Ga1 N1, (Mn<sub>Ga</sub>–N<sub>i</sub>) defect complex, charge +1, spin 2, about Cs symmetry, nucleus: Ga with 4 N at 1.90 to 2.01 Å, 3.44 Å from the atom with the most spin, mean of 2 alike by r2SCAN on HSE06 geometries (remark: a state with opposed spins is lower; not HSE06's ground state; the isotropic part lacks core polarization; in a test radical the isotropic part was over 25% off the all-electron value) → ⁶⁹Ga isotropic hyperfine coupling 17.8 MHz, b(⁶⁹Ga) (axial hf term, A∥ = a + 2b) 5.21 MHz
monoclinic Ga<sub>2</sub>O<sub>3</sub>, (Li<sub>Ga</sub>–Sn<sub>Ga</sub>) defect complex, charge 0, spin 1/2, on the Ga site with 6 O at a mean 2.00 Å and the Ga site with 6 O at a mean 2.00 Å, about C1 symmetry, nucleus: Ga with 4 O at 1.81 to 1.90 Å, 1.9 Å from the atom with the most spin by DD-PBE0 on HSE06 geometries (remark: the isotropic part lacks core polarization) → ⁶⁹Ga isotropic hyperfine coupling -85.1 MHz, b(⁶⁹Ga) (axial hf term, A∥ = a + 2b) 2.30 MHz